Computed values

Co3Pt4Cu5 (P3m1), -0.75% uniaxial strain along [11-20] by PET-OMat-S (machine-learned potential) -> atomic volume 13.1 Å^3/atom
Bi1 In5 Te9 (Cm, monoclinic) by HSE06+D3(BJ) -> theoretical smallest valence-to-conduction band gap at the same k-point 0.907 eV
As2 Cs1 Mg4 Sb1 (P4/mmm, tetragonal) by HSE06 hybrid DFT -> formation energy from the elements -0.70 eV atom⁻¹
Al1 Ba1 F1 Te2 (P4/mmm, tetragonal), on the lattice of BaScTe2F by DFT (PBEsol) -> incompressibility 37 GPa
In5 Ni4 (I4/mmm, tetragonal) by HISS -> DOS near EF (about ±0.2 eV) 0.277 states/eV per atom
Co2Ru2GeSi (P4mm), on the lattice of Co2Ni2GeSi by HISS -> DOS near EF (about ±0.2 eV) 0.662 states/eV per atom
Sc2GeTe4 (C2/m) by DFT-LDA (remark: doubtful: it includes the strain energy of another functional's geometry) -> formation energy from the elements -0.86 eV atom⁻¹
ordered Cs₀.₅Rb₀.₅H (P4/mmm, tetragonal), -2.4% biaxial strain in the (110) plane by PBEsol+D3(BJ) -> E_strained − E_unstrained 3.499 meV/atom, mean biaxial stress (tension positive) -1.104 GPa
Ti5MoSi2 (P-4m2) by DFT (PBEsol) -> reflectance at 589 nm 55.89 %, refractive index at a wavelength of 589 nm 2.811, k at 589 nm 3.312, refractive index at a wavelength of 193 nm 1.794, k at 193 nm 2.193
Cd1 Se3 Sn2 (Immm, orthorhombic) by r2SCAN meta-GGA -> formation energy from the elements -0.48 eV atom⁻¹
CoNi7Si2Ge2 (Pm), +1% biaxial strain in the (010) plane by r2SCAN meta-GGA -> a 5.116 Å, lattice parameter b 3.663 Å, c-axis length 7.173 Å, ρ_calc 8.292 g cm⁻³, mean distance to the closest neighbouring atom 2.321 Å, min. Ge–1NN distance 2.340 Å
Ga3 Ir3 Nb1 Ta2 (Ama2, orthorhombic) by r2SCAN meta-GGA -> formation energy from the elements -0.63 eV atom⁻¹
Ag1 B1 C4 N3 P1 (R3m, rhombohedral), +1.2% uniaxial strain along [11-20] by r2SCAN+D3(BJ) (remark: doubtful) -> harmonic average of the effective mass of holes over crystal directions 2.278 mₑ
Nb5Cr (P4/mmm) by DFT (PBEsol) -> atomic volume 16.4 Å^3/atom
Bi1 In1 O8 Sb2 (I4̄, tetragonal) by CHGNet 0.3.0+D3(BJ) (machine-learned potential) -> lowest Γ-point phonon frequency excluding acoustic modes (imaginary reported as negative) -72.52 cm^-1
Mn1 Pt2 (I4₁/amd, tetragonal) by OFR2 -> magnetic moment per atom 0.00 μB/atom